{"compound": "reaction Mo(PhMe)2* → Mo(PhMe)* + PhMe* on Mo(110)", "method": "RPBE//rev-vdW-DF2", "remark": "this method puts whole depositions too far uphill", "reaction energy for separately adsorbed reactants and products [eV]": -2.29}